Simulation summary

Within r2SCAN+rVV10, a Zr substitutional on Sc (Zr_Sc) in SrScSb [No. 139] (1 out of 10) (remark: doubtful: it includes the strain energy of another functional's geometry) is found to have a substitutional energy of 0.42 eV.

A Pt substitutional on Rh (Pt_Rh) in Mg2NbRh4In [No. 123] (1 out of 16) was studied in DFT (r2SCAN), where its substitutional energy equals -0.03 eV.

A N substitutional on S (N_S) (site 2 of 4) in Hf2S2SeTe [No. 1] (1 out of 8) was studied in SOGGA11 (remark: doubtful: it includes the strain energy of another functional's geometry), where its substitutional energy equals 1.86 eV.

Within hybrid DFT (HSE06), a Si substitutional on As (Si_As) in RbNaPtAs2 [No. 63] (1 out of 16) is found to have a substitutional energy of 1.19 eV.